Computed values

BaCuScS3 in Cmcm | r2SCAN's bands fitted to HSE06's (with spin-orbit coupling) | bandgap of the input band structure (HSE06 with SOC): 1.76 eV
cubic palladium(IV) oxide in Pa$\bar{3}$, (100)-oriented surface | r2SCAN+rVV10 | surface energy γ: 1.89 J/m²